La3SiO2N3 [Fmm2, #42] by r2SCAN shifted to the HSE06 gap => long-wavelength refractive index 2.42, electronic dielectric constant 5.87, refractive index n (λ = 589 nm) 2.53, double refraction at long wavelengths 0.030, optical anisotropy Δn (589 nm) 0.031, energy at which direct absorption first reaches 1 per micrometre 3.16 eV
YBi2InO6 [P2_1/c, #14] by r2SCAN shifted to the HSE06 gap => long-wavelength refractive index 2.27, electronic dielectric constant 5.15, refractive index n (λ = 589 nm) 2.35, double refraction at long wavelengths 0.055, optical anisotropy Δn (589 nm) 0.059, reciprocal dispersive power 21